DFT results

Hartree-Fock predicts that Cd2 Hg1 Mg1 Te6 Zn2 in Cm (remark: doubtful: it includes the strain energy of another functional's geometry) has an energy of mixing from Mg3Cd2HgTe6 and Zn3Cd2HgTe6 in the Cm structure of 1.623 meV/atom.